Calculated properties

We ran HSE06 (partly with r2SCAN force constants) + T-matrix on a Fe<sub>Si</sub> center in beta-CSi (charge state -1, 5 unpaired electrons) (remark: not checked against measurements; the defect's scattering is probably a little low; a charged defect's resonance can depend on the cell's size; leaves out scattering by the defect's spin or reorientation) and found that its minimum resonant phonon-scattering frequency, sharp or broad, from the phase shifts δ(ω) is 6.5 THz.